Task: estimate the r²SCAN result for Cu2RhSc [P4/mmm].
Answer: smallest copper–copper separation d_min 2.63 Å and minimum Sc–Rh interatomic distance 2.63 Å

Q: What does r²SCAN give for Ga9ScY2 [P4/mmm]?
A: The smallest gallium–gallium separation d_min is 2.89 Å, the minimum Sc–Ga interatomic distance is 2.89 Å and the minimum Y–Ga interatomic distance is 2.97 Å.

Task: estimate the r2SCAN+U result for VMnF4 [P2_1/c].
Answer: minimum V–F interatomic distance 2.09 Å and minimum Mn–F interatomic distance 2.10 Å

Task: estimate the r2SCAN+rVV10 result for FrRb4Br5 [Immm].
Answer: minimum Rb–Br interatomic distance 3.39 Å and minimum Fr–Br interatomic distance 3.49 Å

Q: What does r²SCAN give for Ta4LaN6 [Cmcm]?
A: The minimum Ta–N interatomic distance is 1.99 Å and the minimum La–N interatomic distance is 2.55 Å.

Q: What does r²SCAN give for InPd2Ba [R-3m]?
A: The minimum Pd–In interatomic distance is 2.73 Å and the minimum Ba–Pd interatomic distance is 3.23 Å.

Q: What does r2SCAN+rVV10 give for BaSiS3 [C2/c]?
A: The minimum Si–S interatomic distance is 2.07 Å and the minimum Ba–S interatomic distance is 3.11 Å.

Q: What does r²SCAN give for Bi3CaO6 [R-3]?
A: The minimum Bi–O interatomic distance is 2.19 Å and the minimum Ca–O interatomic distance is 2.34 Å.

Task: estimate the r²SCAN result for AuLaOTe [P4/nmm].
Answer: minimum La–O interatomic distance 2.41 Å and minimum Au–Te interatomic distance 2.90 Å

Q: What does r²SCAN give for AlZn2Cu8 [Immm]?
A: The smallest copper–copper separation d_min is 2.48 Å, the minimum Cu–Zn interatomic distance is 2.49 Å and the minimum Cu–Al interatomic distance is 2.52 Å.

Q: What does r²SCAN give for Ru6Ti5As [Immm]?
A: The minimum Ru–As interatomic distance is 2.63 Å and the minimum Ti–Ru interatomic distance is 2.63 Å.

Q: What does r2SCAN+U give for KMn3FeO8 [Cm]?
A: The minimum Mn–O interatomic distance is 1.81 Å, the minimum Fe–O interatomic distance is 1.96 Å and the minimum K–O interatomic distance is 2.84 Å.

Task: estimate the r2SCAN+rVV10 result for TaICl3 [Immm].
Answer: minimum Ta–Cl interatomic distance 2.31 Å and minimum Ta–I interatomic distance 2.88 Å

Q: What does r²SCAN give for Ga3NiCa4 [Pmm2]?
A: The minimum Ni–Ga interatomic distance is 2.38 Å, the smallest gallium–gallium separation d_min is 2.62 Å, the minimum Ca–Ni interatomic distance is 2.91 Å and the minimum Ca–Ga interatomic distance is 3.02 Å.

Task: estimate the r²SCAN result for In3AuPt2Sc3 [P-62m].
Answer: minimum Au–In interatomic distance 2.77 Å, minimum Pt–In interatomic distance 2.78 Å and minimum Sc–Pt interatomic distance 2.92 Å

Task: estimate the r²SCAN result for Al3FeHf3Ge2 [P-62m].
Answer: minimum Fe–Al interatomic distance 2.49 Å, minimum Hf–Fe interatomic distance 2.60 Å and minimum Al–Ge interatomic distance 2.61 Å

Q: What does r²SCAN give for Co2FeScSb2 [Pmn2_1]?
A: The minimum Fe–Co interatomic distance is 2.42 Å, the minimum Co–Sb interatomic distance is 2.48 Å and the minimum Sc–Co interatomic distance is 2.59 Å.

Task: estimate the r²SCAN result for Cu5Ge2Se7 [C2].
Answer: minimum Cu–Se interatomic distance 2.38 Å and minimum Ge–Se interatomic distance 2.39 Å

Q: What does r²SCAN give for NbAm2ScO7 [Imma]?
A: The minimum Nb–O interatomic distance is 1.98 Å, the minimum Sc–O interatomic distance is 2.11 Å and the minimum Am–O interatomic distance is 2.24 Å.

Task: estimate the r2SCAN+rVV10 result for SmSBr [Pmmn].
Answer: minimum Sm–S interatomic distance 2.77 Å and minimum Sm–Br interatomic distance 2.87 Å

Q: What does r2SCAN+rVV10 give for C4H8AgFN8 [P-1]?
A: The minimum N–H interatomic distance is 1.01 Å, the minimum C–N interatomic distance is 1.17 Å, the minimum H–F interatomic distance is 1.70 Å and the minimum Ag–N interatomic distance is 2.08 Å.

Task: estimate the r²SCAN result for Al12RhSc4 [Im-3m].
Answer: minimum Rh–Al interatomic distance 2.39 Å, smallest aluminum–aluminum separation d_min 2.75 Å and minimum Sc–Al interatomic distance 2.95 Å

Q: What does r²SCAN give for Cs3Ag2HgF9 [P-3m1]?
A: The minimum Ag–F interatomic distance is 2.21 Å, the minimum Hg–F interatomic distance is 2.28 Å and the minimum Cs–F interatomic distance is 3.15 Å.

Task: estimate the r²SCAN result for Al6Hf2Sc [P6/mmm].
Answer: smallest aluminum–aluminum separation d_min 2.55 Å, minimum Hf–Al interatomic distance 2.99 Å and minimum Sc–Al interatomic distance 2.99 Å